DFT results

Crystal; Space group; System; Functional; Remark; Result
Mn1 Na2 S2; Ibam, orthorhombic; -; PBEsol+SOC; not the ground state; magnetic moment 1.00 μB/atom
B1 Ga2 In3 Sb6; P3m1, trigonal; (11-20) biaxial strain, ε = -2%; r2SCAN; -; "lattice constant a 4.347 Å; lattice constant c 21.29 Å; density 5.741 g/cm³; mean distance to the nearest neighbour 2.593 Å; shortest distance from In to its first shell of neighbours 2.739 Å; longest distance from In to its first shell of neighbours 2.785 Å"